DFT results

r²SCAN+rVV10 predicts that the band of the N-C stretch of CH3 bonded to N (one mode per cell) at the reacting site after the step NMe2* → NMe* + CH3* (earlier: NMe2 is adsorbed alone) on bare Mo(110) (1.1 nm² cell) (remark: not checked against measurements; the product may have lower forms) has a surface-normal component of the infrared intensity per cell of 14 km/mol.

PBEsol gives the band of the Si-O stretch of OH bonded to Si (mixed with the motion of the slab's own bonds; bend of OH bonded to Si; the lower in wavenumber of 2 such; one mode per cell) at the reacting site after the step O-HfI3* + H2S → O-HfI2(SH)* + HI (earlier: HfI4 binds at O-H and loses I as HI) on OH-terminated α-cristobalite SiO2(101) with 4.9 single Si-OH groups per nm² (slab model with a cell area of 1.6 nm²) (remark: not checked against measurements; the product may have lower forms; rough, from few k-points) an IR intensity per cell summed over both in-plane directions of 180 km/mol.

r²SCAN+rVV10 gives the band of the antisymmetric deformation of CH3 bonded to N (the lower in wavenumber of 2 such; 2 modes per cell) at the reacting site after the step Ti(NMe2)4 → Ti(NMe2)3* + NMe2* on bare Ru(0001) (1.0 nm² cell) (remark: not checked against measurements; the product may have lower forms) a surface-normal component of the infrared intensity per cell of 0.6 km/mol.

rev-vdW-DF2 predicts that the band of the O-H stretch of weakly hydrogen-bonded OH bonded to Ga (one mode per cell) at the reacting site before the step O-H* + SiMe3(NMe2) → O-SiMe3* + HNMe2 on a-InGaZnO4 (6.9 OH/nm²) (slab model with a cell area of 1.2 nm²) (remark: not checked against measurements; one small patch, and a learned potential made the glass) has a surface-normal component of the infrared intensity per cell of 5.6 km/mol.